rhombohedral CsGeCl3 (R3m), +1.5% biaxial strain in the (0001) plane, other dimensions held; SevenNet-l3i5 (machine-learned potential); E_strained − E_unstrained: 0.985 meV/atom; average in-plane stress (σxx + σyy)/2 (tensile > 0): 0.299 GPa
MgAg2SiS4 (I-4, no. 82); SevenNet-0 (machine-learned potential); elastic stiffness coefficient c44: 17.49 GPa